Computed values

a freestanding HfO₂ membrane with (001) faces and 6 cation layers, derived from the antipolar orthorhombic Pbca polymorph (indices referred to a 10.0 × 5.2 × 5.0 Å cell, clean surfaces, 2 La substituting for Hf and 1 O vacancy per 52 Å² surface cell, dopants in the second cation layer from the surface) was studied in one-shot HSE06 on r²SCAN+rVV10 orbitals and geometries (remark: not checked against measurements; includes a lasting rearrangement of the host; the k-mesh can miss a band edge), where its ionisation energy at the face closer to the dopants equals 7.32 eV, its ionization energy at the surface far from the dopants equals 7.84 eV, its electron affinity χ on the dopant side equals 2.11 eV, its far-side electron affinity equals 2.62 eV and its calculated VBM–CBM gap (counting any surface states) equals 5.2 eV.
an isolated slab with 6 metal-atom layers built from bulk P42/nmc HfO₂ in the (001) orientation (1 adsorbed HCl per face per 25 Å² surface unit cell, indices based on a 3.6 × 3.6 × 5.2 Å unit cell) was studied in HSE06 on r²SCAN+rVV10 geometries (remark: not checked against measurements; the film left that phase as it relaxed, and what it became depends on the search; sensitive to the arrangement of H; the k-mesh can miss a band edge), where its IP (average of both sides) equals 8.43 eV and its EA (average of both surfaces) equals 3.25 eV.
Within one-shot HSE06 on r²SCAN+rVV10 orbitals and geometries, a free-standing (100) film of 6 cation layers cut from polar orthorhombic (Pca21) Hf0.5Zr0.5O2 (polar axis c, Hf and Zr in alternate planes, 1×2 cell, bare, doped with 1 Zn for Hf and 1 O vacancy per 51 Å² cell, dopants in the second cation layer at the face with the lower vacuum level before doping) (remark: not checked against measurements; the k-mesh can miss a band edge) is found to have an ionization energy of the face with the higher pre-doping vacuum level of 8.37 eV, an IE at the face with the lower vacuum level in the undoped film of 8.58 eV, an E_A at the face with the higher vacuum level prior to doping of 2.98 eV, a χ at the face whose vacuum level was lower before doping of 3.19 eV and a calculated VBM–CBM gap (counting any surface states) of 5.4 eV.
Within r²SCAN+rVV10, a free-standing (111) film of 6 cation layers cut from monoclinic (P21/c) ZrO2 (bare, doped with 1 Ti for Zr per 49 Å² cell, dopants in the outermost cation layer) (remark: not checked against measurements; the k-mesh can miss a band edge) is found to have an ionisation energy at the face closer to the dopants of 7.42 eV, an ionization energy at the surface far from the dopants of 7.12 eV, an electron affinity χ on the dopant side of 3.64 eV, a far-side electron affinity of 3.34 eV and a calculated VBM–CBM gap (counting any surface states) of 3.8 eV.
an M-phase (P21/c) ZrO₂ (001) film with 6 layers of metal ions and vacuum on both sides (Zn-doped on Zr sites in a 2×1 cell, 1 Zn and 1 O vacancy per 54 Å² cell, bare, dopants in the outermost cation layer) was studied in r²SCAN+rVV10 (remark: not checked against measurements; the k-mesh can miss a band edge), where its ionisation energy at the face closer to the dopants equals 7.20 eV, its ionization energy at the surface far from the dopants equals 7.78 eV, its electron affinity χ on the dopant side equals 3.24 eV, its far-side electron affinity equals 3.82 eV and its calculated VBM–CBM gap (counting any surface states) equals 4.0 eV.
a free-standing (-111) film of 6 cation layers cut from monoclinic (P21/c) HfO2 (with 2 H2O taken up on each face, doped with 2 Gd for Hf and 1 O vacancy per 44 Å² cell, dopants in the second cation layer) was studied in r²SCAN+rVV10 (remark: not checked against measurements; sensitive to the arrangement of H; the k-mesh can miss a band edge; 4f levels left out), where its ionisation energy at the face closer to the dopants equals 6.17 eV, its ionization energy at the surface far from the dopants equals 6.52 eV, its electron affinity χ on the dopant side equals 1.55 eV, its far-side electron affinity equals 1.90 eV and its calculated VBM–CBM gap (counting any surface states) equals 4.6 eV.
Within r²SCAN+rVV10, a free-standing HfO₂ slab (parent phase: polar orthorhombic Pca21, orientation: (100), cation layers: 6) (c as the polar axis, adsorbate-free 1×2 supercell of area 51 Å² containing 2 Lu_Hf and 1 V_O, dopants in the second cation layer from the surface) (remark: not checked against measurements; the k-mesh can miss a band edge; 4f levels left out) is found to have an ionisation energy at the face closer to the dopants of 7.26 eV, an ionization energy at the surface far from the dopants of 7.67 eV, an electron affinity χ on the dopant side of 3.28 eV, a far-side electron affinity of 3.69 eV and a calculated VBM–CBM gap (counting any surface states) of 4.0 eV.
Within r²SCAN+rVV10, a free-standing (001) film of 5 cation layers cut from β (C2/m) Ga2O3 (indexed on a 12.2 × 3.0 × 5.8 Å cell, bare) (remark: the same calculation in HSE06 missed its lab check; the k-mesh can miss a band edge) is found to have a bulk-referenced ionization potential on the side with the higher vacuum level of 9.68 eV.
Within one-shot HSE06 on r²SCAN+rVV10 orbitals and geometries, a P42/mnm bct AlN (100) film, free-standing, 6 cation layers (hkl for a 5.3 × 5.3 × 3.1 Å cell, 2×1 in-plane cell, +2 H₂O per face per 33 Å²) (remark: not checked against measurements; sensitive to the arrangement of H; the k-mesh can miss a band edge) is found to have an IP (average of both sides) of 6.06 eV, an EA (average of both surfaces) of 2.16 eV and a calculated VBM–CBM gap (counting any surface states) of 3.9 eV.
Within one-shot HSE06 on r²SCAN+rVV10 orbitals and geometries, the 6-cation-layer rutile (P42/mnm) TiO₂(110) slab in vacuum (2×1 cell, bare, 2 Lu_Ti + 1 V_O per 38 Å² cell, dopants in the second cation layer) (remark: not checked against measurements; the k-mesh can miss a band edge; 4f levels left out) is found to have an ionisation energy at the face closer to the dopants of 8.62 eV and an ionization energy at the surface far from the dopants of 8.36 eV.
Within one-shot HSE06 on r²SCAN+rVV10 orbitals and geometries, an M-phase (P21/c) HfO₂ (001) film with 6 layers of metal ions and vacuum on both sides (unpassivated slab, 2×1 in-plane supercell, 1 Y in place of Hf and 1 H interstitial per 53 Å², dopants in the outermost cation plane) (remark: not checked against measurements; the k-mesh can miss a band edge) is found to have an ionisation energy at the face closer to the dopants of 7.52 eV, an ionization energy at the surface far from the dopants of 8.17 eV, an electron affinity χ on the dopant side of 2.13 eV, a far-side electron affinity of 2.77 eV and a calculated VBM–CBM gap (counting any surface states) of 5.4 eV.
Within r²SCAN+rVV10, a freestanding ZrO₂ membrane with (001) faces and 6 cation layers, derived from the antipolar orthorhombic Pbca polymorph (2 adsorbed HF per face per 53 Å² surface unit cell, indices based on a 10.1 × 5.3 × 5.1 Å unit cell) (remark: the same calculation in HSE06 missed its lab check; sensitive to the arrangement of H; the k-mesh can miss a band edge) is found to have an ionization energy from the bulk VBM averaged over both surfaces of 7.33 eV.
a free-standing (101) film of 8 cation layers cut from polar orthorhombic (Pca21) Hf0.5Zr0.5O2 (polar axis c, Hf and Zr in alternate planes, with 3 HF taken up on each face per 37 Å² cell) was studied in one-shot HSE06 on r²SCAN+rVV10 orbitals and geometries (remark: this method missed its lab check; it may have no barrier to the lower form; sensitive to the arrangement of H; only metastable; the k-mesh can miss a band edge), where its IP (bulk VBM, P⁺ surface) equals 6.74 eV and its ionisation energy from the bulk band edge (polarisation's negative face) equals 9.22 eV.
Within one-shot HSE06 on r²SCAN+rVV10 orbitals and geometries, a free-standing α-PbO₂-type (Pbcn) TiO₂(110) slab with 4 cation layers (3 adsorbed H₂O per face per 35 Å² surface unit cell, indices based on a 4.5 × 5.5 × 4.9 Å unit cell) (remark: not checked against measurements; some molecules are loosely bound and turn easily; sensitive to the arrangement of H; the k-mesh can miss a band edge) is found to have a surface ionization potential on the side where the vacuum level lies higher of 8.04 eV and an ionization energy of the surface with the lower vacuum level of 7.63 eV.